First-principles data

| formula | space group | method | result |
|---|---|---|---|
| Y2ZnAl3 | P63/mmc | r2SCAN | crystal density 4.518 g/cm^3; average nearest-neighbor distance ⟨dNN⟩ 2.893 Å; lattice parameter along the a axis 5.552 Å; lattice constant c 8.926 Å; average distance from the Y site to its 16 nearest neighbors 3.273 Å |
| AlCu₂Ta | Fm-3m, #225 | r2SCAN | crystal density 10.03 g/cm^3; average nearest-neighbor distance ⟨dNN⟩ 2.621 Å; lattice parameter along the a axis 6.054 Å; average distance from the Ta site to its 8 nearest neighbors 2.621 Å |
| Au₃AgLi₄Se₄ | C2/m, #12 | PBEsol | crystal density 6.815 g/cm^3; average nearest-neighbor distance ⟨dNN⟩ 2.469 Å; lattice parameter along the a axis 12.42 Å; unit-cell parameter b 7.291 Å; lattice constant c 6.474 Å; β (conventional cell) 120.0 ° |
| In₂Ba | Imma, #74 | r2SCAN | crystal density 6.230 g/cm^3; average nearest-neighbor distance ⟨dNN⟩ 3.188 Å; lattice parameter along the a axis 5.273 Å; unit-cell parameter b 8.611 Å; lattice constant c 8.615 Å; average distance from the Ba site to its 14 nearest neighbors 3.819 Å |
| Fe3PtNi2 | Cmmm | PBEsol | crystal density 11.36 g/cm^3; average nearest-neighbor distance ⟨dNN⟩ 2.497 Å; lattice parameter along the a axis 3.607 Å; unit-cell parameter b 10.71 Å; lattice constant c 3.633 Å; average distance from the Ni site to its 12 nearest neighbors 2.536 Å |
| Ga₂Ni₃Ba | P6/mmm, #191 | PBEsol | crystal density 7.804 g/cm^3; average nearest-neighbor distance ⟨dNN⟩ 2.564 Å; lattice parameter along the a axis 5.444 Å; lattice constant c 3.755 Å; average distance from the Ni site to its 8 nearest neighbors 2.585 Å |
| CaAg₂SiSSe₃ | Cm, #8 | r2SCAN | crystal density 4.506 g/cm^3; average nearest-neighbor distance ⟨dNN⟩ 2.361 Å; lattice parameter along the a axis 8.962 Å; unit-cell parameter b 8.715 Å; lattice constant c 6.832 Å; β (conventional cell) 130.2 ° |
| WVN | P3m1 | r2SCAN | crystal density 12.14 g/cm^3; average nearest-neighbor distance ⟨dNN⟩ 2.042 Å; lattice parameter along the a axis 2.920 Å; lattice constant c 4.609 Å; average distance from the W site to its 3 nearest neighbors 2.127 Å |